Simulation summary

compound & space group & functional & result \\
\hline
HfCuSi$_{2}$ & P4/nmm & r²SCAN & states at the Fermi level 0.34 per eV per atom \\
Fe$_{5}$Ga$_{2}$Si & I4/mmm & r²SCAN & log moment slope with log volume 0.78; hydrostatic bulk modulus 154 GPa \\
Pd5Te2 & C2/m & r²SCAN & plasma frequency 4.02 eV; rms Fermi velocity 4.53 ×10⁵ m/s; resistivity times mean free path 14.8 ×10⁻¹⁶ Ω m²; lowest plasma frequency 3.03 eV; highest plasma frequency 4.54 eV; resistivity times mean free path along best axis 12.3 ×10⁻¹⁶ Ω m² \\
Hf$_{3}$Si & I4/mmm & r²SCAN & states at the Fermi level per eV per atom of its element (Hf 5d) 0.54; states at the Fermi level per eV per atom of its element (Si 3p) 0.22 \\